First-principles data

r2SCAN+D3(BJ) predicts that a sheet of AgS2 in Fmmm (2 layers) has an energy of cleavage of 0.36 J m⁻².
HSE06+D3 predicts that a two-dimensional structure of monoclinic CdSbO<sub>2</sub>F in P2<sub>1</sub>/m (1-layer slab) has an energy of cleavage of 0.94 J m⁻².